Computed values

Within SCAN, tetragonal copper dialuminide (CuAl<sub>2</sub>) (I4/mmm) is found to have a DOS within ~0.2 eV of E<sub>F</sub> of 0.340 states/eV per atom and an average v<sub>F</sub> of 11.75 10⁵ m/s.

monoclinic PtNi<sub>2</sub> (P2/m) ((001)-plane biaxial strain: +0.5%) was studied in GGA-PBEsol, where its DOS within ~0.2 eV of E<sub>F</sub> equals 1.619 states/eV per atom, its spin polarization P close to the Fermi level equals -60.05 %, its largest local magnetic moment (spin contribution) equals 0.747 μ_B, its ΔE vs. the undeformed cell equals 0.806 meV per atom and its mean in-plane stress σ<sub>∥</sub> (positive = tensile) equals 2.255 GPa.

cubic NbNiSi (F-43m) was studied in LDA, where its DOS within ~0.2 eV of E<sub>F</sub> equals 0.898 states/eV per atom and its average v<sub>F</sub> equals 3.231 10⁵ m/s.

tetragonal MoReS<sub>6</sub> (P4/m) (at a pressure of 6 GPa) was studied in GGA-PBE, where its DOS within ~0.2 eV of E<sub>F</sub> equals 0.340 states/eV per atom.